First-principles data

## HgZn2Se2Te (P3m1), (11-20) surface plane, 8.4 Å thick
r2SCAN results
E_vac − E_VBM: 5.69 eV

## namansilite (NaMnSi2O6), (110) surface plane, 12.6 Å thick
r2SCAN+rVV10 results
E_vac − E_VBM: 5.63 eV

## potassium hydrogen sulfide (Cmcm), (100) surface plane, 9.3 Å thick
HSE06 results
E_vac − E_VBM: 5.34 eV

## BaLaNO (Pca21), (010) surface plane, 8.6 Å thick
HISS results
E_vac − E_VBM: 2.26 eV

## Ga2GeTe (I-42d), (110) surface plane, 12.6 Å thick
WC results
E_vac − E_VBM: 4.53 eV

## hafnium disulfide (R-3m), free-standing 2D crystal, layer count 1
HSE12 results
E_vac − E_VBM: 7.21 eV

## Nb2Mo2S3Se5 (Cm), sheet, 1 layer
r2SCAN+D3(BJ) results
remark: doubtful
E_vac − E_VBM: 5.88 eV

## Ba5Bi2O2 (C2/m), (010) surface, 11.1 Å film
HISS results
E_vac − E_VBM: 2.42 eV

## double perovskite La2FeCoO6 (R-3), (11-20) surface plane, 8.2 Å thick
HSE06 results
E_vac − E_VBM: 6.16 eV

## Hg2Zn3S4Se (I-4m2), (100) surface plane, 5.9 Å thick
HSE06 results
E_vac − E_VBM: 6.17 eV

## silver antimony sulfide (P2/c), (001) surface plane, 16.2 Å thick
HSE06 results
E_vac − E_VBM: 5.35 eV

## InAl4N5 (I-4), (100) surface, 3.5 Å film
HSE06 results
E_vac − E_VBM: 6.34 eV